First-principles data

rhombohedral ScAlO3 (11-20) (R3c), t_film = 5.1 Å; vdW-DF-C09 (remark: doubtful: it includes the strain energy of another functional's geometry); E_surf 1.89 J/m²